First-principles data

Ca4Rh3H12 (Im-3m); r²SCAN; volume 10.1 Å^3/atom
orthorhombic Cs4RbAu2Cl3 (Amm2); r²SCAN+rVV10; formation energy from the elements -1.51 eV per atom